Computed values

c-BN, Au in an interstitial position (Au_{i}), at the chemical-potential limit giving the lowest formation energy, Δμ(Au) = 0 eV (elemental reference) by r2SCAN with HSE06 band edges (remark: a lower state may be missing; not converged with the cell's size; the guest may have taken a host atom's site; not checked against measurements) → defect formation energy at the valence band maximum (q = +1) 17.89 eV, defect formation energy at the valence band maximum (q = -1) 24.05 eV, formation energy (E_F = E_g/2) 20.79 eV
MgZn3Se4 in P-43m, interstitial O, an ordered alloy, in the growth that favours it most, with chemical potentials relative to the elements of -3.04 eV for O by r2SCAN with HSE06 band edges (remark: a lower state may be missing; not checked against measurements) → defect formation energy at the valence band maximum (q = +1) 2.51 eV, defect formation energy at the valence band maximum (q = 0) 2.69 eV, defect formation energy at the valence band maximum (q = -2) 6.22 eV, formation energy (E_F = E_g/2) 2.69 eV
HfO2 in Pca21, interstitial Fe, in the growth that favours it most, with chemical potentials relative to the elements of 0 eV for Fe by r2SCAN with HSE06 band edges (remark: a lower state may be missing; not checked against measurements) → defect formation energy at the valence band maximum (q = +4) -5.77 eV, defect formation energy at the valence band maximum (q = +3) -4.61 eV, defect formation energy at the valence band maximum (q = +2) -2.44 eV, defect formation energy at the valence band maximum (q = +1) 0.77 eV, defect formation energy at the valence band maximum (q = 0) 5.05 eV, defect formation energy at the valence band maximum (q = -1) 9.48 eV
ceria (CeO2) in Fm-3m, Rh on Ce's site, with the pure elements as reservoirs by HSE06 (remark: an unsure finite-size correction; a hybrid suits this metal reservoir poorly; not checked against measurements) → defect formation energy at the valence band maximum (q = +7) 2.81 eV